First-principles data

According to r2SCAN, monoclinic NaNd₂RuO₆ in P2₁/c, No. 14 (remark: without LO-TO splitting) has a highest Γ-point phonon frequency of 681 cm-1.